1. bixbyite In2O3 (Ia-3), (H_i + O_i) complex, charge 0, spin 1/2, about C1 symmetry, nucleus: O with 2 In at 2.13 to 2.18 Å and 1 O at 2.42 Å, part of the defect and with the most spin: hybrid DFT (HSE06) (remark: this charge is never the stable one) principal component of A(¹⁷O) with the smallest absolute value 79.0 MHz, ¹⁷O HFC principal value Aii (second largest in magnitude) 80.6 MHz, oxygen-17 hyperfine interaction tensor eigenvalue farthest from zero -277 MHz, core-polarization contribution to the ¹⁷O isotropic hyperfine coupling constant 103 MHz
2. beta-Ga2O3 (C2/m), Fe on Ga's site next to interstitial H, charge +1, spin 5/2, on the Ga site with 6 O at a mean 2.00 Å, about Cs symmetry, nucleus: O with 3 Ga at 1.86 to 2.08 Å and 1 Fe at 2.13 Å, 2.13 Å from the atom with the most spin, mean of 2 alike: hybrid DFT (HSE06) principal component of A(¹⁷O) with the smallest absolute value -6.79 MHz, ¹⁷O HFC principal value Aii (second largest in magnitude) -6.93 MHz, oxygen-17 hyperfine interaction tensor eigenvalue farthest from zero -14.5 MHz, core-polarization contribution to the ¹⁷O isotropic hyperfine coupling constant 1.78 MHz
3. alpha-quartz SiO2 (P3221), (Zr_Si + V_O) complex, charge -1, spin 1/2, about C1 symmetry, nucleus: O with 2 Si at 1.61 to 1.62 Å, 3.55 Å from the atom with the most spin: hybrid DFT (HSE06) principal component of A(¹⁷O) with the smallest absolute value -9.86 MHz, ¹⁷O HFC principal value Aii (second largest in magnitude) -9.94 MHz, oxygen-17 hyperfine interaction tensor eigenvalue farthest from zero -12.2 MHz, core-polarization contribution to the ¹⁷O isotropic hyperfine coupling constant 0.28 MHz
4. monoclinic HfO2, point defect Co_Hf, charge +2, spin 3/2, about C1 symmetry, nucleus: O with 1 Co at 1.93 Å and 3 Hf at 2.22 to 2.67 Å, 1.93 Å from the atom with the most spin: hybrid DFT (HSE06) (remark: a lower, rearranged state exists; the ground state is unsure) principal component of A(¹⁷O) with the smallest absolute value 1.82 MHz, ¹⁷O HFC principal value Aii (second largest in magnitude) -3.83 MHz, oxygen-17 hyperfine interaction tensor eigenvalue farthest from zero -22.9 MHz, core-polarization contribution to the ¹⁷O isotropic hyperfine coupling constant 5.85 MHz
5. alpha-Al2O3 (R-3c), (Ge_Al + H_i) complex, charge +1, spin 1/2, about C1 symmetry, nucleus: O with 3 Al at 1.85 to 1.99 Å and 1 Ge at 1.93 Å, 1.93 Å from the atom with the most spin: hybrid DFT (HSE06) (remark: this charge is never the stable one) principal component of A(¹⁷O) with the smallest absolute value -118 MHz, ¹⁷O HFC principal value Aii (second largest in magnitude) -118 MHz, oxygen-17 hyperfine interaction tensor eigenvalue farthest from zero -179 MHz, core-polarization contribution to the ¹⁷O isotropic hyperfine coupling constant 14.6 MHz
6. InGaZnO4 (P2/m), Pt on Ga's site, Ga and Zn ordered in rows, charge 0, spin 1/2, about Cs symmetry, nucleus: O with 2 Zn at 1.97 Å, 1 Ga at 2.02 Å and 1 Pt at 2.18 Å, 2.18 Å from the atom with the most spin: hybrid DFT (HSE06) principal component of A(¹⁷O) with the smallest absolute value -65.3 MHz, ¹⁷O HFC principal value Aii (second largest in magnitude) -65.8 MHz, oxygen-17 hyperfine interaction tensor eigenvalue farthest from zero -181 MHz, core-polarization contribution to the ¹⁷O isotropic hyperfine coupling constant 32.3 MHz